SnO2 (P42/mnm) with a substitutional tantalum concentration of 1.7×10²¹ cm⁻³ (6.25% of the tin positions), regularly spaced neutral dopants, constrained to the pristine r2SCAN cell, no SO coupling by LAK on r2SCAN geometries (remark: not checked against measurements; dopant states pin the Fermi level, so the carrier count is an estimate) => doping-induced valence band edge shift (aligned at the host cores) -0.057 eV, valence-band-edge spectral weight after doping 99 %, Ta contribution to the valence band maximum 0.0 %, conduction-band shift ΔE_c relative to the undoped crystal, aligned at the host cores 0.111 eV, Bloch character retained by the conduction band edge 95 %, Ta contribution to the conduction band minimum 1.9 %
InP (space group F-43m) doped with C to 1.2×10²¹ cm⁻³ (6.25% substitution of P), periodically arranged neutral impurities, cell dimensions from r2SCAN+rVV10 for the undoped crystal, no spin-orbit interaction by DFT-r2SCAN (remark: not checked against measurements) => doping-induced valence band edge shift (aligned at the host cores) 0.079 eV, valence-band-edge spectral weight after doping 98 %, C contribution to the valence band maximum 5.2 %, conduction-band shift ΔE_c relative to the undoped crystal, aligned at the host cores -0.118 eV, Bloch character retained by the conduction band edge 96 %, C contribution to the conduction band minimum 4.1 %
bulk Si (Fd-3m) containing Sn_Si defects at a site fraction of 0.781% (3.9×10²⁰ cm⁻³), regularly spaced neutral dopants, constrained to the pristine r2SCAN cell, no SO coupling by LAK on r2SCAN geometries (remark: not checked against measurements) => doping-induced valence band edge shift (aligned at the host cores) 0.025 eV, valence-band-edge spectral weight after doping 98 %, Sn contribution to the valence band maximum 3.0 %, conduction-band shift ΔE_c relative to the undoped crystal, aligned at the host cores 0.000 eV, Bloch character retained by the conduction band edge 99 %, Sn contribution to the conduction band minimum 1.1 %
2H-WS2 (P63/mmc) with N on 2.08% of the S sites (7.7×10²⁰ cm⁻³), bulk layered crystal, periodic array of neutral dopants, at the undoped r2SCAN+rVV10 lattice, no spin-orbit coupling by LAK on r2SCAN+rVV10 geometries (remark: not checked against measurements) => doping-induced valence band edge shift (aligned at the host cores) 0.174 eV, valence-band-edge spectral weight after doping 83 %, N contribution to the valence band maximum 4.7 %, conduction-band shift ΔE_c relative to the undoped crystal, aligned at the host cores 0.065 eV, Bloch character retained by the conduction band edge 94 %, N contribution to the conduction band minimum 0.3 %
Fd-3m Si with [Sn_Si] = 1.5×10²¹ cm⁻³ (3.12% of lattice sites), regularly spaced neutral dopants, constrained to the pristine r2SCAN cell, no SO coupling by TASK on r2SCAN geometries (remark: not checked against measurements) => doping-induced valence band edge shift (aligned at the host cores) 0.071 eV, valence-band-edge spectral weight after doping 96 %, Sn contribution to the valence band maximum 7.9 %, conduction-band shift ΔE_c relative to the undoped crystal, aligned at the host cores 0.000 eV, Bloch character retained by the conduction band edge 98 %, Sn contribution to the conduction band minimum 4.7 %
Lu-doped β-Ga2O3 (C2/m, 8.33% of Ga sites substituted, 3.2×10²¹ cm⁻³), periodic neutral impurity centers, 6 O in the first coordination shell, pristine r2SCAN lattice vectors, non-SOC calculation by TASK on r2SCAN geometries (remark: not checked against measurements) => doping-induced valence band edge shift (aligned at the host cores) -0.059 eV, valence-band-edge spectral weight after doping 93 %, Lu contribution to the valence band maximum 0.4 %, conduction-band shift ΔE_c relative to the undoped crystal, aligned at the host cores 0.245 eV, Bloch character retained by the conduction band edge 93 %, Lu contribution to the conduction band minimum 1.9 %
2H-MoS2 (P63/mmc) with Nb on 4.17% of the Mo sites (7.7×10²⁰ cm⁻³), bulk layered crystal, periodic array of neutral dopants, at the undoped r2SCAN+rVV10 lattice, no spin-orbit coupling by HSE06 on r2SCAN+rVV10 geometries (remark: not checked against measurements) => doping-induced valence band edge shift (aligned at the host cores) 0.143 eV, valence-band-edge spectral weight after doping 96 %, Nb contribution to the valence band maximum 3.0 %, conduction-band shift ΔE_c relative to the undoped crystal, aligned at the host cores 0.036 eV, Bloch character retained by the conduction band edge 97 %, Nb contribution to the conduction band minimum 0.4 %
Si3Ge (P-4m2) with Al on 3.12% of the Ge sites (3.8×10²⁰ cm⁻³), ordered alloy, periodic array of neutral dopants, at the undoped r2SCAN lattice, no spin-orbit coupling by TASK on r2SCAN geometries (remark: not checked against measurements) => doping-induced valence band edge shift (aligned at the host cores) 0.073 eV, valence-band-edge spectral weight after doping 95 %, Al contribution to the valence band maximum 1.7 %, conduction-band shift ΔE_c relative to the undoped crystal, aligned at the host cores 0.039 eV, Bloch character retained by the conduction band edge 98 %, Al contribution to the conduction band minimum 0.4 %
arsenic-doped 2H-WS2 (P63/mmc) at a doping concentration of 2.3×10²¹ cm⁻³ (6.25% of S sites), non-SOC calculation, bulk layered phase, ordered array of charge-neutral dopants, undoped lattice constants from r2SCAN+rVV10 by LAK on r2SCAN+rVV10 geometries (remark: not checked against measurements) => doping-induced valence band edge shift (aligned at the host cores) 0.221 eV, valence-band-edge spectral weight after doping 93 %, As contribution to the valence band maximum 5.8 %, conduction-band shift ΔE_c relative to the undoped crystal, aligned at the host cores 0.056 eV, Bloch character retained by the conduction band edge 93 %, As contribution to the conduction band minimum 0.7 %
InGaZnO4:Ti (R3m) at a doping concentration of 7.7×10²⁰ cm⁻³ (6.25% of Ga replaced), non-SOC calculation, crystal with distinct Ga and Zn layers, ordered array of charge-neutral dopants, undoped lattice constants from r2SCAN by TASK on r2SCAN geometries (remark: not checked against measurements; dopant states pin the Fermi level, so the carrier count is an estimate) => doping-induced valence band edge shift (aligned at the host cores) -0.039 eV, valence-band-edge spectral weight after doping 96 %, Ti contribution to the valence band maximum 0.2 %, conduction-band shift ΔE_c relative to the undoped crystal, aligned at the host cores 0.011 eV, Bloch character retained by the conduction band edge 99 %, Ti contribution to the conduction band minimum 0.4 %
GaAs (space group F-43m) doped with S to 1.4×10²¹ cm⁻³ (6.25% substitution of As), regularly spaced neutral dopants, constrained to the pristine r2SCAN cell, no SO coupling by HSE06 on r2SCAN geometries (remark: not checked against measurements) => doping-induced valence band edge shift (aligned at the host cores) -0.139 eV, valence-band-edge spectral weight after doping 95 %, S contribution to the valence band maximum 2.5 %, conduction-band shift ΔE_c relative to the undoped crystal, aligned at the host cores -0.269 eV, Bloch character retained by the conduction band edge 93 %, S contribution to the conduction band minimum 4.4 %
P-4m2 Si3Ge with 7.5×10²⁰ Ga atoms/cm³ occupying 6.25% of the Ge positions, ordered alloy supercell, periodic charge-neutral doping, pristine r2SCAN lattice constants, SOC not included by LAK on r2SCAN geometries (remark: not checked against measurements) => doping-induced valence band edge shift (aligned at the host cores) 0.114 eV, valence-band-edge spectral weight after doping 97 %, Ga contribution to the valence band maximum 4.2 %, conduction-band shift ΔE_c relative to the undoped crystal, aligned at the host cores 0.071 eV, Bloch character retained by the conduction band edge 98 %, Ga contribution to the conduction band minimum 1.8 %